{"compound": "AlGaP2", "space_group": "R-3m, No. 166", "method": "GFN1-xTB (tight binding)", "lowest optical phonon at the zone centre (negative if imaginary) [cm⁻¹]": 51.03}
{"compound": "PdV", "space_group": "Pmma, No. 51", "method": "PET-OMAD-S (machine-learned potential)", "volume [Å³/atom]": 13.6}